Task: estimate the WC result for BaSr3Pd in Pm-3m (remark: doubtful).
Answer: average DOS within approximately ±0.2 eV of the Fermi level 0.836 states/eV per atom

Task: estimate the GGA-PBEsol result for PtAg in P-6m2.
Answer: average DOS within approximately ±0.2 eV of the Fermi level 0.405 states/eV per atom, avg. Fermi velocity vF 8.557 10⁵ m/s, Voigt–Reuss–Hill shear modulus 66.09 GPa, VRH-averaged elastic modulus E 178.4 GPa, elastic tensor component C11 339.8 GPa and elastic tensor component C12 153.4 GPa

Task: estimate the LDA result for 2H-VTe2.
Answer: average DOS within approximately ±0.2 eV of the Fermi level 0.702 states/eV per atom, spin polarization around the Fermi energy -35.48 % and largest single-site spin moment (m_max) 0.714 μ_B

Task: estimate the BEEF-vdW result for CaRu2P2 in I4/mmm.
Answer: average DOS within approximately ±0.2 eV of the Fermi level 0.282 states/eV per atom

Q: What does LDA give for TaRu7 in P-6m2?
A: The average DOS within approximately ±0.2 eV of the Fermi level is 0.874 states/eV per atom.

Task: estimate the GGA-PBEsol result for Ir2C in Pnnm.
Answer: average DOS within approximately ±0.2 eV of the Fermi level 0.488 states/eV per atom

Q: What does r²SCAN+SOC give for Pt6CdAg3 in Pm (+1.5% (010) biaxial strain)?
A: The average DOS within approximately ±0.2 eV of the Fermi level is 0.545 states/eV per atom.

Q: What does HSE06 give for HfNiCuIn in F-43m (-2% (001) biaxial strain)?
A: The average DOS within approximately ±0.2 eV of the Fermi level is 0.293 states/eV per atom, the avg. Fermi velocity vF is 5.591 10⁵ m/s, the strain energy per atom is 6.792 meV/atom and the mean in-plane normal stress in the tension-positive convention is -3.424 GPa.